{"formula": "single Zn adatom at a close-packed step of Au(100)", "xc": "transition-state theory on PBEsol with r2SCAN+rVV10's prefactor", "remark": "the same calculation in r2SCAN+rVV10 missed its lab check on barriers", "Γ_hop per path on the terrace at 25 °C [s⁻¹]": 5.1, "Γ_hop per path on the terrace at 100 °C [s⁻¹]": 1300, "Γ_hop per path on the terrace at 250 °C [s⁻¹]": 760000, "Γ_hop per path on the terrace at 400 °C [s⁻¹]": 2.6e+07}
{"formula": "lone Mn adatom at a square-microfaceted A step on Ir(111)", "xc": "transition-state theory on RPBE with r2SCAN+rVV10's prefactor", "remark": "the same calculation in r2SCAN+rVV10 missed its lab check on barriers; only a scale, as the barrier is under 3 kT", "Γ_hop per path on the terrace at 400 °C [s⁻¹]": 1.4e+11}
{"formula": "single Fe atom adsorbed at the B step edge (triangular microfacet) of Hf(0001)", "xc": "transition-state theory on r2SCAN+rVV10 with PBEsol's prefactor", "remark": "this method missed its lab check on barriers; the adatom is metastable, as it's lower once it enters or rearranges the surface; functionals disagree on its spin; the slab's magnetism may be an artefact; only a scale, as the barrier is under 3 kT", "Γ_hop per path on the terrace at 100 °C [s⁻¹]": 6.4e+11, "Γ_hop per path on the terrace at 250 °C [s⁻¹]": 1.3e+12, "Γ_hop per path on the terrace at 400 °C [s⁻¹]": 1.9e+12}
{"formula": "a single Ti adatom at an A step (with a square microfacet) of Pd(111)", "xc": "transition-state theory on r2SCAN+rVV10 with PBEsol's prefactor", "remark": "this method missed its lab check on barriers; the adatom is metastable, as it's lower once it enters or rearranges the surface; the slab's magnetism may be an artefact; only a scale, as the barrier is under 3 kT", "Γ_hop per path on the terrace at 100 °C [s⁻¹]": 2.4e+11, "Γ_hop per path on the terrace at 250 °C [s⁻¹]": 5.5e+11, "Γ_hop per path on the terrace at 400 °C [s⁻¹]": 8.5e+11}